Within PET-OMAD-S (machine-learned potential), trigonal Zr₃Ta₂ in P3m1, trigonal (remark: without LO-TO splitting) is found to have a top zone-centre optical mode of 185 cm^-1.
Within GW (G₀W₀@PBEsol), orthorhombic FeS₂ ((001) in-plane biaxial strain of -1%) (remark: doubtful: the step to a band edge, which was taken from another method's bands, may not hold here) is found to have a calculated electronic band gap of 0.7 eV.
monoclinic ordered In₀.₅Al₀.₅N in Cm, monoclinic (ε_[100] = +3%, uniaxial) was studied in LDA, where its unit cell dimension a equals 12.38 Å, its lattice parameter b equals 3.257 Å, its c equals 5.720 Å, its ρ equals 5.589 g/cm³, its average nearest-neighbor distance ⟨d_NN⟩ equals 1.950 Å and its shortest In nearest-neighbour distance equals 2.087 Å.
Within r2SCAN, 19H-SiC in P3m1 (-0.5% biaxial strain in the (10-10) plane) is found to have an E(ε) − E(0) of 0.968 meV/atom and an average in-plane normal stress (+ tensile, − compressive) of -2.935 GPa.
Within r²SCAN+rVV10, Ba2TiSnO6 in P4/mmm (+2% uniaxial strain along [001], other dimensions held) (remark: doubtful) is found to have a reciprocal of the direction-averaged inverse hole effective mass of 1.166 m_e.
Fe2NiB3 in Cmcm (-4.5% biaxial strain in the (001) plane) was studied in PBEsol, where its D(E) averaged from about 0.4 eV below to about 0.4 eV above E_F equals 0.523 states/eV per atom, its degree of spin polarisation around E_F equals -1.93 % and its largest on-site spin moment equals 0.148 μB.
TiSn2PtS8 in P2/m was studied in PBE+D3(BJ), where its unit cell dimension a equals 6.266 Å, its lattice parameter b equals 3.573 Å, its c equals 10.83 Å, its ρ equals 5.048 g/cm³, its average nearest-neighbor distance ⟨d_NN⟩ equals 2.451 Å and its conventional-cell β equals 90.17 degrees.
Within PBEsol, tetragonal TaCo₂Al in P4/mmm, tetragonal is found to have a lowest ω_opt(Γ) (< 0 if imaginary) of 143.1 cm^-1.
Within HSE06@PBE, Ga2GeSiO7 in Cm (on the lattice of In2GeSiO7) is found to have a calculated electronic band gap of 2.9 eV.
A 2D sheet of Ca₂CuO₂Br₂ (+0.8% in-plane biaxial strain) was studied in PBEsol, where its lowest ω_opt(Γ) (< 0 if imaginary) equals 54.47 cm^-1.
Within PBEsol, orthorhombic TiWAs₂ in Imm2, orthorhombic ((010) in-plane biaxial strain of -0.5%) is found to have a longest center-to-vertex distance in the As coordination polyhedron of 2.574 Å and a strain perpendicular to the (010) plane of 0.488 %.
A 2D sheet of VOBr (+1% in-plane biaxial strain) was studied in revPBE, where its D(E) averaged from about 0.2 eV below to about 0.2 eV above E_F equals 0.843 states/eV per atom, its degree of spin polarisation around E_F equals 100 %, its largest on-site spin moment equals 1.963 μB, its E(ε) − E(0) equals 1.804 meV/atom and its avg. in-plane σ_2D (tension > 0) equals 1.136 N/m.
Within LAK, orthorhombic PbSiGe₂ in Pmm2, orthorhombic (ε_[100] = +4.5%, uniaxial) (remark: doubtful) is found to have a D(E) averaged from about 0.2 eV below to about 0.2 eV above E_F of 0.054 states/eV per atom.
Within SevenNet-l3i5 (machine-learned potential), rhombohedral Ag₃Cu₃Al₂ in R3̄m, rhombohedral (remark: without LO-TO splitting) is found to have a top zone-centre optical mode of 241 cm^-1.
tetragonal Cu₂CaSnSe₄ in I4̄2m, tetragonal was studied in LDA+U, where its calculated electronic band gap equals 0.6 eV.
Within LDA (VWN), hexagonal VTiC₂ in P6̄m2, hexagonal is found to have a calculated electronic band gap of 0.0 eV.
Within r2SCAN, PtAu in P-6m2 (+1% uniaxial strain along [0001], other dimensions held) is found to have an average nearest-neighbor distance ⟨d_NN⟩ of 2.803 Å, a shortest Au nearest-neighbour distance of 2.803 Å and a longest center-to-vertex distance in the Au coordination polyhedron of 2.927 Å.
Within PBE0@PBE, trigonal ordered WS₀.₂₅Se₁.₇₅ in P3m1, trigonal ((0001) in-plane biaxial strain of -2.4%) is found to have a calculated electronic band gap of 1.9 eV.
Within PBEsol, tetragonal ordered Zr₀.₅Ti₀.₅O₂ in P4̄m2, tetragonal (remark: doubtful) is found to have an electron effective mass m* of 1.00 m_e.
K2Hg3Pb2S8 in C2 was studied in PET-OMat-S (machine-learned potential) (remark: without LO-TO splitting), where its top zone-centre optical mode equals 330 cm^-1.
trigonal AgCu₂In in P3m1, trigonal was studied in PET-MAD-S 1.6 (machine-learned potential), where its C11 equals 113.3 GPa, its C12 equals 135.3 GPa, its C13 equals 66.25 GPa, its C33 equals 173.2 GPa and its C44 equals -46.61 GPa.
As measured, Ni (fcc, Fm-3m) has a bulk modulus of 188 GPa (0 K). Within PBE, hcp Ni in P6₃/mmc, hexagonal is found to have a bulk elastic modulus of 196 GPa.
tetragonal Pb₂BiTaO₆ in P4/mmm, tetragonal was studied in PBE (remark: without LO-TO splitting), where its top zone-centre optical mode equals 705 cm^-1.
Within PBE, trigonal TiCo₆Ge₃Si₃ in P3m1, trigonal ((0001) in-plane biaxial strain of -2%) is found to have a total magnetic moment per atom of 0.0 μB/atom.
Sc2GaAlO6 in P-6m2 was studied in PBEsol (remark: without LO-TO splitting), where its top zone-centre optical mode equals 742 cm^-1.
Within PBE, cubic CoMn in Pm3̄m, cubic is found to have a D(E) averaged from about 0.2 eV below to about 0.2 eV above E_F of 0.890 states/eV per atom, a degree of spin polarisation around E_F of 82.65 %, an isotropic shear modulus μ (Hill approximation) of 104.1 GPa, an E_VRH of 265.1 GPa, a C11 of 295.3 GPa and a C12 of 144.6 GPa.
When GaP0.25As0.75 (alloy, F-43m) is measured, the electron mass is 0.15 m_e (5.7e+18 carriers per cm³, 300 K, n-type, reflectivity and Faraday rotation). monoclinic ordered GaP₀.₂₅As₀.₇₅ in Cm, monoclinic was studied in PBEsol, where its electron effective mass m* equals 0.08 m_e.
Fe3AlO6 in R3 (-0.8% uniaxial strain along [0001]) was studied in rigid-ion Morse (force field), where its E(ε) − E(0) equals 0.524 meV/atom and its uniaxial stress (+ tensile, − compressive) equals -2.295 GPa.
Within r2SCAN, hexagonal Pd₂Si in P6₃/mmc, hexagonal (6 GPa) is found to have a D(E) averaged from about 0.2 eV below to about 0.2 eV above E_F of 0.412 states/eV per atom.
VPb3 in Pm-3n was studied in PBE, where its D(E) averaged from about 0.2 eV below to about 0.2 eV above E_F equals 0.820 states/eV per atom, its degree of spin polarisation around E_F equals 21.56 % and its largest on-site spin moment equals 2.636 μB.
Within PBEsol, tetragonal BAl₂N₃ in I4̄m2, tetragonal is found to have a calculated electronic band gap of 2.8 eV.
Experiment gives unstrained BaTiO3 (tetragonal, P4mm) a smallest direct gap of 3.13 eV (single crystal, 298 K, from k^2 extrapolation, optical absorption edge). Within PBEsol, orthorhombic BaTiO₃ ((001) in-plane biaxial strain of -2.4%) is found to have a calculated direct band gap of 2.316 eV.